First-principles data

HSE06 predicts that a (10-10) slab of Cu2Sb3 [R-3c] (t_film = 8.1 Å) has a theoretical band gap of 0.0 eV.

HSE06 predicts that ordered CaLi4As1.5P0.5 [Pm] has a theoretical band gap of 1.6 eV.